Computed values

(111) facet of CaF₂, reaction Ca* + 2 F* + Ga(NMe2)3(g) → Ca vacancy + CaF(NMe2)(g) + GaF(NMe2)2(g) at a top Ca atom (originally bonded to 7 F), 1.52 nm² cell; RPBE//r2SCAN+rVV10 (remark: r2SCAN+rVV10 missed its lab check on which materials etch); overall reaction energy per atom removed: 5.50 eV
fluorinated bixbyite Y2O3(111), with 3.1 F per nm², reaction Y* + 3 F* + 2 HNMe2(g) → Y vacancy + YF(NMe2)2(g) + 2 HF(g) at a top Y atom (originally bonded to 3 O and 3 F), 1.94 nm² cell; rev-vdW-DF2//r2SCAN+rVV10 (remark: r2SCAN+rVV10 missed its lab check on which materials etch); overall reaction energy per atom removed: 10.62 eV
β-ZrF₄(100) with one extra ZrF₄ unit, reaction Zr* + 4 F* + 2 Hacnac(g) → ZrF2(acnac)2(g) + 2 HF(g) (acnac = 4-iminopent-2-en-2-olate) at the added Zr atom (originally bonded to 6 F), 1.54 nm² cell; ωB97M-V//r2SCAN+rVV10 (remark: r2SCAN+rVV10 missed its lab check on which materials etch); overall reaction energy per atom removed: 1.85 eV
HfOF₂ (amorphous), reaction Hf* + 4 F* + 3 HNMe2(g) → Hf vacancy + HfF(NMe2)3(g) + 3 HF(g) at a top Hf atom (originally bonded to 6 F), 1.39 nm² cell; HSE06-D3(BJ)//r2SCAN+rVV10 (remark: r2SCAN+rVV10 missed its lab check on which materials etch; one site of one small amorphous model); overall reaction energy per atom removed: 5.82 eV
periodic bulk crystal of GaF₃ [R-3c], etch reaction GaF3(s) + 2 HBr(g) → GaFBr2(g) + 2 HF(g); HSE06-D3(BJ)//r2SCAN+rVV10 (remark: only r2SCAN+rVV10 has a lab check's verdict); overall reaction energy per atom removed: 1.30 eV
HfO₂(1̄11) (monoclinic, fluorinated surface, 18.3 F/nm²), reaction Hf* + 4 F* + 4 Sn(acac)2(g) → Hf vacancy + Hf(acac)4(g) + 4 SnF(acac)(g) at a top Hf atom (originally bonded to 6 F; already out on the surface, 6.3 Å from its lattice site), in a rebuilt form of the surface, 1.31 nm² cell; r2SCAN+rVV10 (remark: this method missed its lab check on which materials etch; the surface has many rebuilt forms, and lower ones may exist; the surface is metastable, as it has a lower form); overall reaction energy per atom removed: 1.64 eV
β-ZrF₄(1̄11) slab, reaction Zr* + 4 F* + 2 SiH4(g) → Zr vacancy + ZrH2F2(g) + 2 SiH3F(g) at a top Zr atom (originally bonded to 6 F), 1.80 nm² cell; r2SCAN+rVV10 (remark: this method missed its lab check on which materials etch); overall reaction energy per atom removed: 5.06 eV
periodic bulk crystal of HfF₄ [C2/c], etch reaction HfF4(s) + Hdmae(g) → HfF3(dmae)(g) + HF(g) (dmae = 2-dimethylaminoethoxide); rev-vdW-DF2//r2SCAN+rVV10 (remark: only r2SCAN+rVV10 has a lab check's verdict); overall reaction energy per atom removed: 1.73 eV
Cl-terminated m-HfO₂(1̄11) (9.2 Cl nm⁻²), reaction Hf* + 4 Cl* + PF3(g) → Hf vacancy + HfCl4(PF3)(g) at a top Hf atom (originally bonded to 4 O and 3 Cl), 1.31 nm² cell; r2SCAN+rVV10 (remark: not checked against measurements; includes the strain of a crowded layer; may include a rearrangement of the surface); overall reaction energy per atom removed: 1.18 eV
periodic bulk crystal of MgO [Fm-3m], etch reaction MgO(s) + 2 HCl(g) + 2 PEt3(g) → MgCl2(PEt3)2(g) + H2O(g); r2SCAN+rVV10; overall reaction energy per atom removed: -0.88 eV
sixfold-coordinated site on ScF₃(100), reaction Sc* + 3 F* + Ga(NMe2)3(g) → Sc vacancy + ScF2(NMe2)(g) + GaF(NMe2)2(g) at a top Sc atom (originally bonded to 6 F), 1.62 nm² cell; RPBE//r2SCAN+rVV10 (remark: r2SCAN+rVV10 missed its lab check on which materials etch; includes a rearrangement of the surface; the vacancy's form may be peculiar to r2SCAN+rVV10); overall reaction energy per atom removed: 4.51 eV
fluorine-terminated rutile SnO₂(110) at 9.3 F nm⁻², reaction Sn* + 4 F* + 2 C2H6(g) → Sn vacancy + SnF2(C2H5)2(g) + 2 HF(g) at a top Sn atom (originally bonded to 5 O and 1 F), 1.29 nm² cell; HSE06-D3(BJ)//r2SCAN+rVV10 (remark: r2SCAN+rVV10 missed its lab check on which materials etch; sensitive to the slab's thickness); overall reaction energy per atom removed: 6.55 eV
periodic bulk crystal of PdCl₂ [Pnnm], etch reaction PdCl2(s) + DME(g) → PdCl2(DME)(g) (DME = 1,2-dimethoxyethane); rev-vdW-DF2//r2SCAN+rVV10 (remark: only r2SCAN+rVV10 has a lab check's verdict); overall reaction energy per atom removed: 0.87 eV
periodic bulk crystal of CdF₂ [Fm-3m], etch reaction CdF2(s) + 2 H2(g) → CdH2(g) + 2 HF(g); rev-vdW-DF2//r2SCAN+rVV10 (remark: only r2SCAN+rVV10 has a lab check's verdict); overall reaction energy per atom removed: 2.96 eV
periodic bulk crystal of LaF₃ [P-3c1], etch reaction LaF3(s) + 2 H2O(g) → LaF(OH)2(g) + 2 HF(g); RPBE//r2SCAN+rVV10 (remark: only r2SCAN+rVV10 has a lab check's verdict); overall reaction energy per atom removed: 3.85 eV
(100) facet of LiF, reaction Li* + F* + en(g) → Li vacancy + LiF(en)(g) (en = ethylenediamine) at a top Li atom (originally bonded to 5 F), 1.18 nm² cell; rev-vdW-DF2//r2SCAN+rVV10 (remark: not checked against measurements); overall reaction energy per atom removed: 2.50 eV
6-fold site of α-AlF₃(011̄2), reaction Al* + 3 F* + 2 HCOOH(g) → Al vacancy + AlF(HCOO)2(g) + 2 HF(g) at a top Al atom (originally bonded to 6 F), 1.92 nm² cell; HSE06-D3(BJ)//r2SCAN+rVV10 (remark: r2SCAN+rVV10 missed its lab check on which materials etch); overall reaction energy per atom removed: 5.08 eV
(110) facet of CuCl, reaction Cu* + Cl* + H(Me2amd)(g) → Cu vacancy + Cu(Me2amd)(g) + HCl(g) (Me2amd = N,N'-dimethylacetamidinate) at a top Cu atom (originally bonded to 3 Cl), 1.60 nm² cell; rev-vdW-DF2//r2SCAN+rVV10 (remark: r2SCAN+rVV10 missed its lab check on which materials etch; the whole slab distorted, so it may not be the real surface); overall reaction energy per atom removed: 3.44 eV
CoCl₂(101̄4) with a single extra CoCl₂ formula unit, reaction Co* + 2 Cl* + HI(g) → CoClI(g) + HCl(g) at the added Co atom (originally bonded to 4 Cl), 1.49 nm² cell; RPBE//r2SCAN+rVV10 (remark: r2SCAN+rVV10 missed its lab check on which materials etch; its electronic state is in doubt); overall reaction energy per atom removed: 0.13 eV
periodic bulk crystal of CoO [Fm-3m], etch reaction CoO(s) + 2 CF3COOH(g) → Co(CF3COO)2(g) + H2O(g); rev-vdW-DF2//r2SCAN+rVV10 (remark: only r2SCAN+rVV10 has a lab check's verdict); overall reaction energy per atom removed: 1.02 eV
periodic bulk crystal of SnF₄ [I4/mmm], etch reaction SnF4(s) + 4 C2H6(g) → Sn(C2H5)4(g) + 4 HF(g); ωB97M-V//r2SCAN+rVV10 (remark: only r2SCAN+rVV10 has a lab check's verdict); overall reaction energy per atom removed: 5.06 eV
(110) facet of MgF₂, reaction Mg* + 2 F* + THF(g) → Mg vacancy + MgF2(THF)(g) at a top Mg atom (originally bonded to 5 F), 1.58 nm² cell; HSE06-D3(BJ)//r2SCAN+rVV10 (remark: not checked against measurements); overall reaction energy per atom removed: 4.67 eV
clean Cu₂O(111) surface, reaction Cu* + HCl(g) + TMEDA(g) → Cu vacancy holding 1 H + CuCl(TMEDA)(g) (TMEDA = tetramethylethylenediamine) at a top Cu atom (originally bonded to 1 O), 1.24 nm² cell; HSE06-D3(BJ)//r2SCAN+rVV10 (remark: not checked against measurements; its electronic state is in doubt); overall reaction energy per atom removed: 0.23 eV
YF₃(010) with a single extra YF₃ formula unit, reaction Y* + 3 F* + 3 Hhfac(g) → Y(hfac)3(g) + 3 HF(g) at the added Y atom (originally bonded to 6 F), 1.66 nm² cell; r2SCAN+rVV10 (remark: this method missed its lab check on which materials etch); overall reaction energy per atom removed: 1.65 eV
periodic bulk crystal of InF₃ [R-3c], etch reaction InF3(s) + N2H4(g) → InF3(N2H4)(g); rev-vdW-DF2//r2SCAN+rVV10 (remark: only r2SCAN+rVV10 has a lab check's verdict); overall reaction energy per atom removed: 1.48 eV
periodic bulk crystal of ZnF₂ [P42/mnm], etch reaction ZnF2(s) + 2 CF3COOH(g) → Zn(CF3COO)2(g) + 2 HF(g); rev-vdW-DF2//r2SCAN+rVV10 (remark: only r2SCAN+rVV10 has a lab check's verdict); overall reaction energy per atom removed: 1.86 eV
(101̄4) facet of MnCl₂, reaction Mn* + 2 Cl* + 2 CH3OH(g) → Mn vacancy + Mn(OCH3)2(g) + 2 HCl(g) at a top Mn atom (originally bonded to 5 Cl), 1.58 nm² cell; r2SCAN+rVV10 (remark: this method missed its lab check on which materials etch); overall reaction energy per atom removed: 4.58 eV
clean (0001) facet of α-Al₂O₃, reaction Al* + 3 HCl(g) + NMe3(g) → Al vacancy holding 3 H + AlCl3(NMe3)(g) at a top Al atom (originally bonded to 3 O), 1.37 nm² cell; rev-vdW-DF2//r2SCAN+rVV10 (remark: not checked against measurements); overall reaction energy per atom removed: -2.99 eV
bulk SrF2 [Fm-3m], etch reaction SrF2(s) + 2 HBr(g) → SrBr2(g) + 2 HF(g); RPBE//r2SCAN+rVV10 (remark: only r2SCAN+rVV10 has a lab check's verdict); overall reaction energy per atom removed: 2.65 eV
periodic bulk crystal of Ga₂O₃ [C2/m], etch reaction 1/2 Ga2O3(s) + 3 HCl(g) + NMe3(g) → GaCl3(NMe3)(g) + 1.5 H2O(g); r2SCAN+rVV10; overall reaction energy per atom removed: -1.71 eV
amorphous SiO₂ containing 1.4 free OH per nm², reaction Si* + 4 Htfac(g) → Si vacancy holding 4 H + Si(tfac)4(g) (tfac = trifluoroacetylacetonate) at a top Si atom (originally bonded to 4 O), 1.45 nm² cell; r2SCAN+rVV10 (remark: this method missed its lab check on which materials etch; a state may be metastable; another Si also takes a fifth neighbour, which the equation doesn't show; one patch of a glass that a learned potential made; the site is in a strained three-membered ring; the surface is metastable, as it has a lower form); overall reaction energy per atom removed: -1.56 eV
(100) facet of AgCl, reaction Ag* + Cl* + pyridine(g) → Ag vacancy + AgCl(py)(g) (py = pyridine) at a top Ag atom (originally bonded to 4 Cl), 1.81 nm² cell; rev-vdW-DF2//r2SCAN+rVV10 (remark: not checked against measurements; the whole slab distorted, so it may not be the real surface); overall reaction energy per atom removed: 0.91 eV